Computed values

crystal, system, theory, remark, result
"freestanding (001)-oriented HfO₂ thin film 6 cation layers thick, cut from the ferroelectric orthorhombic Pca2_1 phase", "polar axis c, with 1 × (3 O replaced by 2 N) on each face per 26 Å² cell, faces named by its polarization as cut", HSE06 on r2SCAN+rVV10 geometries, "not checked against measurements; the film left that phase as it relaxed, and what it became depends on the search", "excess energy per surface area (mean of both faces, relative to the crystal and free NH3 and H2O at 0 K) 4.592 J/m²; energy relative to the bulk monoclinic (P21/c) phase and free NH3 and H2O at 0 K 1324.1 meV per cation; vacuum level at the polarization's positive face minus that at its negative face 1.44 eV"
"freestanding (011)-oriented ZrO₂ thin film 8 cation layers thick, cut from the ferroelectric orthorhombic Pca2_1 phase", "c-axis polarization, 1 NH₃ added to each side of the slab, in-plane cell area 38 Å²", LDA on r2SCAN+rVV10 geometries, not checked against measurements; includes the effect of the field from its faces' net charge; it may have no barrier to the lower form; only metastable, "excess energy per surface area (mean of both faces, relative to the crystal and free NH3 at 0 K) 1.190 J/m²; energy relative to the bulk monoclinic (P21/c) phase and free NH3 at 0 K 391.3 meV per cation"
"slab model of the tetragonal Hf₀.₅Zr₀.₅O₂ (001) surface (P42/nmc, free-standing, 2 cation layers)", "orientation given in the axes of a 3.6 × 3.6 × 5.2 Å cell, Hf planes alternating with Zr planes, 2 H₂O per surface, in-plane cell area 26 Å²", PBEsol on r2SCAN+rVV10 geometries, "not checked against measurements; the film left that phase as it relaxed, and what it became depends on the search", "excess energy per surface area (mean of both faces, relative to the crystal and free H2O at 0 K) -0.275 J/m²; energy relative to the bulk monoclinic (P21/c) phase and free H2O at 0 K -113.5 meV per cation"